PBEsol on r²SCAN geometries run on Si(100)-(2×1):OH,H (one OH and one H per dimer, same-side OH ordering along the row), one impact of a neutral 25 eV Ar atom, perpendicular incidence, aimed 0.1 Å off the highest Si atom, path 0.97 Å from H (2.0 Å above the top) and 0.73 Å from O (1.5 Å above the top), substrate at 0 K (remark: not checked against measurements; a longer run might end differently; one trajectory, not a mean) finished: total-energy difference, final state (relaxed slab, departed species at rest) minus initial state (undisturbed slab, free projectile) = 3.15 eV
r²SCAN+rVV10 on r²SCAN geometries run on rearranged form of bare β-Si3N4(0001), one impact of a neutral 25 eV O atom, incident along the normal, aimed at a point 0.1 Å from the highest Si atom, on a line that passes 0.10 Å from Si 0.6 Å below the top and 1.66 Å from N at the top, slab at 0 K (remark: not checked against measurements; one trajectory, not a mean) finished: total-energy difference, final state (relaxed slab, departed species at rest) minus initial state (undisturbed slab, free projectile) = 3.57 eV
PBEsol on r²SCAN geometries run on clean monoclinic HfO2(-111) surface, one impact of a neutral 50 eV Ar atom, incidence angle 55° to the normal, impact parameters 1.49 Å (O, 0.6 Å below the top) and 0.70 Å (Hf, 0.9 Å below the top), 0 K (remark: not checked against measurements; one trajectory, not a mean) finished: total-energy difference, final state (relaxed slab, departed species at rest) minus initial state (undisturbed slab, free projectile) = 2.26 eV
RPBE on r²SCAN geometries run on GaN(0001) with an Cl to top-Ga ratio of 3:4, one impact of a neutral 25 eV Ar atom, normal incidence, aimed 0.1 Å from the highest Ga atom, on a line passing 1.78 Å from an Cl 1.8 Å above the top and 1.85 Å from an Cl 1.8 Å above the top, slab at 0 K (remark: not checked against measurements; one trajectory, not a mean) finished: total-energy difference, final state (relaxed slab, departed species at rest) minus initial state (undisturbed slab, free projectile) = 2.56 eV
r²SCAN+rVV10 on r²SCAN geometries run on α-quartz SiO2(0001), geminal silanol density 9.7 nm⁻², loaded with 5.6 nm⁻² HCl, one impact of a neutral 25 eV Ar atom, incident along the normal, on a line that passes 1.41 Å from Cl 2.6 Å above the top and 1.92 Å from H 2.7 Å above the top, slab at 0 K (remark: not checked against measurements; a longer run might end differently; one trajectory, not a mean; too near zero to tell its sign) finished: total-energy difference, final state (relaxed slab, departed species at rest) minus initial state (undisturbed slab, free projectile) = 0.69 eV